Calculated properties

We ran binary-encounter-Bethe (BEB) theory on G0W0 levels//ωB97X-D3(BJ) on gaseous GeH2(NMe3) (name: dihydrido(trimethylamine)germanium) (remark: not checked against measurements) and found that its σ_ion (total, electron impact, 50 eV) is 16.2 Å², its σ_ion (total, electron impact, 70 eV) is 16.6 Å², its σ_ion (total, electron impact, 100 eV) is 15.7 Å², its σ_ion (total, electron impact, 200 eV) is 12.0 Å², its σ_ion (total, electron impact, 500 eV) is 6.87 Å² and its σ_ion (total, electron impact, 1000 eV) is 4.12 Å².
We ran binary-encounter-Bethe (BEB) theory on G0W0 levels//ωB97X-D3(BJ) on gaseous Ta(OH)4 (name: tetrahydroxotantalum) (remark: not checked against measurements) and found that its σ_ion (total, electron impact, 50 eV) is 12.4 Å², its σ_ion (total, electron impact, 70 eV) is 13.5 Å², its σ_ion (total, electron impact, 100 eV) is 13.5 Å², its σ_ion (total, electron impact, 200 eV) is 11.4 Å², its σ_ion (total, electron impact, 500 eV) is 6.98 Å² and its σ_ion (total, electron impact, 1000 eV) is 4.31 Å².
When gaseous MoCp(OMe)2 (name: (cyclopentadienyl)dimethoxomolybdenum) is calculated with binary-encounter-Bethe (BEB) theory on G0W0 levels//ωB97X-D3(BJ) (remark: not checked against measurements), the σ_ion (total, electron impact, 50 eV) is 27.5 Å², the σ_ion (total, electron impact, 70 eV) is 28.9 Å², the σ_ion (total, electron impact, 100 eV) is 28.2 Å², the σ_ion (total, electron impact, 200 eV) is 22.5 Å², the σ_ion (total, electron impact, 500 eV) is 13.3 Å² and the σ_ion (total, electron impact, 1000 eV) is 8.06 Å².
We ran binary-encounter-Bethe (BEB) theory on G0W0 levels//ωB97X-D3(BJ) on gaseous Nb(OMe)3 (name: trimethoxoniobium) (remark: not checked against measurements) and found that its σ_ion (total, electron impact, 50 eV) is 20.1 Å², its σ_ion (total, electron impact, 70 eV) is 21.2 Å², its σ_ion (total, electron impact, 100 eV) is 20.8 Å², its σ_ion (total, electron impact, 200 eV) is 16.7 Å², its σ_ion (total, electron impact, 500 eV) is 9.96 Å² and its σ_ion (total, electron impact, 1000 eV) is 6.07 Å².
When gaseous Au(CO) (name: carbonylgold) is calculated with binary-encounter-Bethe (BEB) theory on G0W0 levels//ωB97X-D3(BJ) (remark: not checked against measurements), the σ_ion (total, electron impact, 50 eV) is 9.21 Å², the σ_ion (total, electron impact, 70 eV) is 9.78 Å², the σ_ion (total, electron impact, 100 eV) is 9.69 Å², the σ_ion (total, electron impact, 200 eV) is 8.01 Å², the σ_ion (total, electron impact, 500 eV) is 4.91 Å² and the σ_ion (total, electron impact, 1000 eV) is 3.03 Å².
We ran binary-encounter-Bethe (BEB) theory on G0W0 levels//ωB97X-D3(BJ) on gaseous SiMe(OH)2 (name: dihydroxo(methyl)silicon) (remark: not checked against measurements) and found that its σ_ion (total, electron impact, 50 eV) is 9.56 Å², its σ_ion (total, electron impact, 70 eV) is 10.3 Å², its σ_ion (total, electron impact, 100 eV) is 10.1 Å², its σ_ion (total, electron impact, 200 eV) is 8.19 Å², its σ_ion (total, electron impact, 500 eV) is 4.89 Å² and its σ_ion (total, electron impact, 1000 eV) is 2.98 Å².
We ran binary-encounter-Bethe (BEB) theory on G0W0 levels//ωB97X-D3(BJ) on gaseous Ga(NMe2)2 (name: bis(dimethylamido)gallium) (remark: not checked against measurements) and found that its σ_ion (total, electron impact, 50 eV) is 19.9 Å², its σ_ion (total, electron impact, 70 eV) is 21.0 Å², its σ_ion (total, electron impact, 100 eV) is 20.4 Å², its σ_ion (total, electron impact, 200 eV) is 16.3 Å², its σ_ion (total, electron impact, 500 eV) is 9.79 Å² and its σ_ion (total, electron impact, 1000 eV) is 6.03 Å².
We ran binary-encounter-Bethe (BEB) theory on G0W0 levels//ωB97X-D3(BJ) on gaseous Ru(C2H4)(CO)3 (name: tricarbonyl(ethylene)ruthenium) (remark: not checked against measurements) and found that its σ_ion (total, electron impact, 50 eV) is 19.3 Å², its σ_ion (total, electron impact, 70 eV) is 20.8 Å², its σ_ion (total, electron impact, 100 eV) is 20.7 Å², its σ_ion (total, electron impact, 200 eV) is 17.1 Å², its σ_ion (total, electron impact, 500 eV) is 10.4 Å² and its σ_ion (total, electron impact, 1000 eV) is 6.38 Å².
When gaseous LaCp2 (name: bis(cyclopentadienyl)lanthanum) is calculated with binary-encounter-Bethe (BEB) theory on G0W0 levels//ωB97X-D3(BJ) (remark: not checked against measurements), the σ_ion (total, electron impact, 50 eV) is 32.4 Å², the σ_ion (total, electron impact, 70 eV) is 33.0 Å², the σ_ion (total, electron impact, 100 eV) is 31.3 Å², the σ_ion (total, electron impact, 200 eV) is 24.0 Å², the σ_ion (total, electron impact, 500 eV) is 13.7 Å² and the σ_ion (total, electron impact, 1000 eV) is 8.23 Å².
When gaseous InMe(OH2) (name: aqua(methyl)indium) is calculated with binary-encounter-Bethe (BEB) theory on G0W0 levels//ωB97X-D3(BJ) (remark: not checked against measurements), the σ_ion (total, electron impact, 50 eV) is 10.7 Å², the σ_ion (total, electron impact, 70 eV) is 11.2 Å², the σ_ion (total, electron impact, 100 eV) is 10.8 Å², the σ_ion (total, electron impact, 200 eV) is 8.77 Å², the σ_ion (total, electron impact, 500 eV) is 5.32 Å² and the σ_ion (total, electron impact, 1000 eV) is 3.28 Å².
When gaseous CoCp(CO)(py) (name: carbonyl(cyclopentadienyl)(pyridine)cobalt) is calculated with binary-encounter-Bethe (BEB) theory on G0W0 levels//ωB97X-D3(BJ) (remark: not checked against measurements; a ground state's spin is unsure), the σ_ion (total, electron impact, 50 eV) is 30.8 Å², the σ_ion (total, electron impact, 70 eV) is 33.1 Å², the σ_ion (total, electron impact, 100 eV) is 32.9 Å², the σ_ion (total, electron impact, 200 eV) is 27.2 Å², the σ_ion (total, electron impact, 500 eV) is 16.7 Å² and the σ_ion (total, electron impact, 1000 eV) is 10.3 Å².
When gaseous Sr(OH) (name: hydroxostrontium) is calculated with binary-encounter-Bethe (BEB) theory on G0W0 levels//ωB97X-D3(BJ) (remark: not checked against measurements), the σ_ion (total, electron impact, 50 eV) is 7.64 Å², the σ_ion (total, electron impact, 70 eV) is 7.26 Å², the σ_ion (total, electron impact, 100 eV) is 6.56 Å², the σ_ion (total, electron impact, 200 eV) is 4.81 Å², the σ_ion (total, electron impact, 500 eV) is 2.70 Å² and the σ_ion (total, electron impact, 1000 eV) is 1.61 Å².
We ran binary-encounter-Bethe (BEB) theory on G0W0 levels//ωB97X-D3(BJ) on gaseous GaEt2 (name: diethylgallium) (remark: not checked against measurements) and found that its σ_ion (total, electron impact, 50 eV) is 15.5 Å², its σ_ion (total, electron impact, 70 eV) is 16.1 Å², its σ_ion (total, electron impact, 100 eV) is 15.5 Å², its σ_ion (total, electron impact, 200 eV) is 12.3 Å², its σ_ion (total, electron impact, 500 eV) is 7.36 Å² and its σ_ion (total, electron impact, 1000 eV) is 4.55 Å².
When gaseous InMe(SiMe3) (name: methyl(trimethylsilyl)indium) is calculated with binary-encounter-Bethe (BEB) theory on G0W0 levels//ωB97X-D3(BJ) (remark: not checked against measurements), the σ_ion (total, electron impact, 50 eV) is 21.4 Å², the σ_ion (total, electron impact, 70 eV) is 22.0 Å², the σ_ion (total, electron impact, 100 eV) is 21.0 Å², the σ_ion (total, electron impact, 200 eV) is 16.3 Å², the σ_ion (total, electron impact, 500 eV) is 9.52 Å² and the σ_ion (total, electron impact, 1000 eV) is 5.77 Å².
We ran binary-encounter-Bethe (BEB) theory on G0W0 levels//ωB97X-D3(BJ) on gaseous ZrCl2(OMe) (name: dichloro(methoxo)zirconium) (remark: not checked against measurements) and found that its σ_ion (total, electron impact, 50 eV) is 15.6 Å², its σ_ion (total, electron impact, 70 eV) is 16.4 Å², its σ_ion (total, electron impact, 100 eV) is 15.8 Å², its σ_ion (total, electron impact, 200 eV) is 12.5 Å², its σ_ion (total, electron impact, 500 eV) is 7.27 Å² and its σ_ion (total, electron impact, 1000 eV) is 4.40 Å².
We ran binary-encounter-Bethe (BEB) theory on G0W0 levels//ωB97X-D3(BJ) on gaseous Pt(MeCp)Me3 (name: trimethyl(methylcyclopentadienyl)platinum) (remark: not checked against measurements) and found that its σ_ion (total, electron impact, 50 eV) is 31.8 Å², its σ_ion (total, electron impact, 70 eV) is 33.1 Å², its σ_ion (total, electron impact, 100 eV) is 32.0 Å², its σ_ion (total, electron impact, 200 eV) is 25.1 Å², its σ_ion (total, electron impact, 500 eV) is 14.6 Å² and its σ_ion (total, electron impact, 1000 eV) is 8.84 Å².
When gaseous Ru(acac)(cod) (name: (acetylacetonato)(1,5-cyclooctadiene)ruthenium) is calculated with binary-encounter-Bethe (BEB) theory on G0W0 levels//ωB97X-D3(BJ) (remark: not checked against measurements), the σ_ion (total, electron impact, 50 eV) is 43.9 Å², the σ_ion (total, electron impact, 70 eV) is 46.2 Å², the σ_ion (total, electron impact, 100 eV) is 44.9 Å², the σ_ion (total, electron impact, 200 eV) is 35.7 Å², the σ_ion (total, electron impact, 500 eV) is 21.0 Å² and the σ_ion (total, electron impact, 1000 eV) is 12.7 Å².
We ran binary-encounter-Bethe (BEB) theory on G0W0 levels//ωB97X-D3(BJ) on gaseous Ru(allyl)2(CO) (name: bis(allyl)(carbonyl)ruthenium) (remark: not checked against measurements) and found that its σ_ion (total, electron impact, 50 eV) is 24.9 Å², its σ_ion (total, electron impact, 70 eV) is 26.2 Å², its σ_ion (total, electron impact, 100 eV) is 25.5 Å², its σ_ion (total, electron impact, 200 eV) is 20.3 Å², its σ_ion (total, electron impact, 500 eV) is 12.0 Å² and its σ_ion (total, electron impact, 1000 eV) is 7.29 Å².
We ran binary-encounter-Bethe (BEB) theory on G0W0 levels//ωB97X-D3(BJ) on gaseous MoCp(CO)2 (name: dicarbonyl(cyclopentadienyl)molybdenum) (remark: not checked against measurements) and found that its σ_ion (total, electron impact, 50 eV) is 23.5 Å², its σ_ion (total, electron impact, 70 eV) is 24.8 Å², its σ_ion (total, electron impact, 100 eV) is 24.2 Å², its σ_ion (total, electron impact, 200 eV) is 19.4 Å², its σ_ion (total, electron impact, 500 eV) is 11.5 Å² and its σ_ion (total, electron impact, 1000 eV) is 7.03 Å².
When gaseous ZrClI (name: chloroiodozirconium) is calculated with binary-encounter-Bethe (BEB) theory on G0W0 levels//ωB97X-D3(BJ) (remark: not checked against measurements), the σ_ion (total, electron impact, 50 eV) is 14.6 Å², the σ_ion (total, electron impact, 70 eV) is 14.5 Å², the σ_ion (total, electron impact, 100 eV) is 13.4 Å², the σ_ion (total, electron impact, 200 eV) is 9.95 Å², the σ_ion (total, electron impact, 500 eV) is 5.56 Å² and the σ_ion (total, electron impact, 1000 eV) is 3.30 Å².
When gaseous SiHMe(OEt) (name: ethoxohydrido(methyl)silicon) is calculated with binary-encounter-Bethe (BEB) theory on G0W0 levels//ωB97X-D3(BJ) (remark: not checked against measurements), the σ_ion (total, electron impact, 50 eV) is 13.8 Å², the σ_ion (total, electron impact, 70 eV) is 14.6 Å², the σ_ion (total, electron impact, 100 eV) is 14.1 Å², the σ_ion (total, electron impact, 200 eV) is 11.1 Å², the σ_ion (total, electron impact, 500 eV) is 6.47 Å² and the σ_ion (total, electron impact, 1000 eV) is 3.91 Å².
We ran binary-encounter-Bethe (BEB) theory on G0W0 levels//ωB97X-D3(BJ) on gaseous Cu(OH)(Me-amd) (name: (N,N'-dimethylacetamidinato)(hydroxo)copper) (remark: not checked against measurements) and found that its σ_ion (total, electron impact, 50 eV) is 18.3 Å², its σ_ion (total, electron impact, 70 eV) is 20.0 Å², its σ_ion (total, electron impact, 100 eV) is 20.2 Å², its σ_ion (total, electron impact, 200 eV) is 17.3 Å², its σ_ion (total, electron impact, 500 eV) is 10.9 Å² and its σ_ion (total, electron impact, 1000 eV) is 6.85 Å².
We ran binary-encounter-Bethe (BEB) theory on G0W0 levels//ωB97X-D3(BJ) on gaseous W(C6H6) (name: (benzene)tungsten) (remark: not checked against measurements; a ground state's spin is unsure) and found that its σ_ion (total, electron impact, 50 eV) is 21.8 Å², its σ_ion (total, electron impact, 70 eV) is 22.1 Å², its σ_ion (total, electron impact, 100 eV) is 21.0 Å², its σ_ion (total, electron impact, 200 eV) is 16.1 Å², its σ_ion (total, electron impact, 500 eV) is 9.29 Å² and its σ_ion (total, electron impact, 1000 eV) is 5.59 Å².